DFT results

| formula | space group | system | method | remark | result |
|---|---|---|---|---|---|
| orthorhombic ordered TiGe0.5Si1.5 | Pmm2 | - | r²SCAN | - | density of states within about 0.2 eV of the Fermi energy 0.432 states/eV per atom |
| cubic Ir7Co | Fm-3m | substitutional Rh on the Co site, substitution level 1/4 | HSE06 | doubtful | total spin moment per cell 9.224 μ_B |
| orthorhombic Al2B3As3Sb2(010) | Imm2 | 5.6 Å thin film | r2SCAN+D3(BJ) | - | calculated bandgap 0.00 eV |
| rhombohedral Te4O9 | R-3 | substitutional Nb on the Te site (6-fold site), substitution level 1/8 | r2SCAN+rVV10 | - | substitution energy -4.88 eV |
| tetragonal ordered Sr1.5Ca0.5Zn(110) | P4/mmm | 10.9 Å thin film | r²SCAN | - | surface energy 0.52 J/m2 |
| hexagonal MoNi3(10-10) | P63/mmc | 13.0 Å thin film | PBEsol | - | surface energy 2.67 J/m2 |
| monoclinic LiP | P21/c | substitutional Sn on the P site (4-fold site), substitution level 1/32 | r²SCAN | - | substitution energy 1.52 eV |
| NbTe2 | P63/mmc | sheet, 1 layer | LDA (VWN) | - | density of states within about 0.2 eV of the Fermi energy 0.782 states/eV per atom |
| tetragonal AgIn4 | I4/mmm | - | PBEsol | - | Voigt–Reuss–Hill shear modulus 6.54 GPa; aggregate Young's modulus Y (VRH) 18.83 GPa; second-order elastic constant C11 62.65 GPa; second-order elastic constant C12 47.84 GPa; second-order elastic constant C13 44.97 GPa; second-order elastic constant C33 64.14 GPa |
| monoclinic Cs4In2SeCl9 | Cm | near pair | SCAN0 | doubtful: it includes the strain energy of another functional's geometry | pair association energy (negative favors association) -2.254 eV |
| MoCo3Si4 | R3 | Al substituting for Si (next to 6 Co, 1 Mo and 6 Si), 1 in 16 | r2SCAN+SOC | - | density of states within about 0.4 eV of the Fermi energy 0.701 states/eV per atom |
| trigonal VW4CN4 | P3m1 | neutral W vacancy (site 4 of 4), 40-site supercell, all Δμ = 0 relative to the elemental phases | SG4 | doubtful: it includes the strain energy of another functional's geometry | defect formation enthalpy ΔH_f -0.46 eV |